alpha-cristobalite SiO₂, (001) facet, 10.7 Å film / r²SCAN / VBM depth below vacuum 8.5 eV; vs experiment: SiO2 (amorphous): ionisation energy 9.4 eV
tetragonal SrCaPBr (P4/mmm), neutral Ca-on-Sr antisite, 32-atom cell, from the pure elements / MACE-MPA-0 (machine-learned potential) / formation enthalpy 0.1 eV
FeMoSi2 (P21), (100) surface, 9.3 Å film / vdW-DF-cx / net spin moment 0.3 μB per atom
diamond cubic Si (Fd-3m), (001) surface, 13.7 Å film, hydrogen-capped / optB86b-vdW / VBM depth below vacuum 5.1 eV
monoclinic TiTaSi₄ (C2/m) / DFT-LDA / calculated Eg 0.0 eV
tetragonal CsO₂ (I4/mmm), under -2% of biaxial strain in the (001) plane / r2SCAN+SOC / average DOS within approximately ±0.4 eV of the Fermi level 1.440 states/eV per atom
ZrS₂, two-dimensional (2D) nanosheet / GGA-PBE / lattice parameter a 3.684 Å / mean nearest-neighbour (NN) spacing 2.574 Å / thickness between the outermost atoms 2.899 Å / average bond length from S to its 3 closest atoms 2.574 Å
rhombohedral ordered Ge₀.₃₇₅Si₀.₆₂₅ (R3m), neutral O in an interstitial position, 32-atom cell / HSE06@PBE / calculated largest energy gap near the Fermi level 1.050 eV / calculated E_LUMO − E_HOMO 1.050 eV
ZnTe, Te-site As, 1 in 16 / GGA-PBE (remark: doubtful: it includes the strain energy of another functional's geometry) / substitution energy 1.1 eV
rhombohedral ordered AlAs₀.₅Sb₀.₅ (R3m), Al-site Si (next to 1 As and 3 Sb), 1 in 14 / GGA-PBEsol / lattice parameter a 4.178 Å / lattice constant c 20.52 Å / average distance from the impurity site to the 4 nearest atoms 2.530 Å / relative change in volume per atom -0.752 %
orthorhombic GaAs (Cmc2₁) / DFT-LDA / lattice parameter a 3.971 Å / cell parameter along the b axis 6.871 Å / lattice constant c 6.543 Å / calculated density 5.381 g/cm3 / mean nearest-neighbour (NN) spacing 2.435 Å / average bond length from Ga to its 4 closest atoms 2.438 Å; vs experiment: GaAs (zincblende, F-43m): density 5.3 g/cm³ (300 K)
rhombohedral ordered Sn₀.₇₅Ge₀.₂₅Se (R3m) / PET-OMat-S (machine-learned potential) / G_VRH 16.65 GPa / E_Hill 43.16 GPa / single-crystal elastic constant C11 62.09 GPa / single-crystal elastic constant C12 18.94 GPa / single-crystal elastic constant C13 29.43 GPa / single-crystal elastic constant C33 40.63 GPa
monoclinic Sn₄Ge₂Se₃Te₃ (Pm), Te-site Sb (site 1 of 3), 1 in 6 / PET-OMat-S (machine-learned potential) / substitution energy 0.7 eV
WSiGe (P3212), (0001) surface, 8.9 Å film / r²SCAN / specific surface energy 1.6 J/m^2
orthorhombic FeTeS (Pmn2₁), (100) facet, 3.6 Å film / GGA-PBEsol (remark: doubtful) / mean nearest-neighbour (NN) spacing 2.212 Å / slab thickness between the outermost nuclei 2.485 Å / shortest interatomic contact 2.093 Å
trigonal CoNi₂Al₃ (P3̄m1), (101̄0) facet, 14.0 Å film / r2SCAN+rVV10 / vacuum work function 4.5 eV
rhombohedral InSbSeTe₂ (R3m) / DFT-LDA (remark: doubtful: it includes the strain energy of another functional's geometry) / heat of formation -0.2 eV per atom
orthorhombic Al₁₂P₁₀SbAs (Amm2) / rev-vdW-DF2 / electron effective mass m* 0.30 m₀
hexagonal WSnSe₄ (P6̄m2), Sn-site vanadium, 1 in 4 / MACE-MPA-0 (machine-learned potential) (remark: doubtful: it includes the strain energy of another functional's geometry) / substitution energy -2.0 eV
trigonal ordered Ga₀.₅Al₀.₅Sb (P3m1) / PET-MAD-S 1.6 (machine-learned potential) / mean atomic volume 29 Å³/atom
hexagonal RhB (P6₃/mmc), (101̄0) facet, 5.8 Å film / GGA-PBE / vacuum work function 4.4 eV
trigonal ScCuTe₂ (P3m1), (112̄0) facet, 6.3 Å film / GGA-PBE / mean nearest-neighbour (NN) spacing 2.656 Å / slab thickness between the outermost nuclei 4.634 Å / shortest interatomic contact 2.563 Å
In3Al3P4As2 (Cm), neutral P vacancy (site 3 of 4), 36-atom cell / revTPSS / calculated largest energy gap near the Fermi level 0.768 eV / calculated E_LUMO − E_HOMO 0.000 eV
monoclinic ordered W₀.₅Mo₀.₅O₃ (Pm) / rev-vdW-DF2 / lattice parameter a 3.842 Å / cell parameter along the b axis 3.740 Å / lattice constant c 7.290 Å / calculated density 6.130 g/cm3 / mean nearest-neighbour (NN) spacing 1.788 Å / ∠(a, c) of the conventional cell 103.6 deg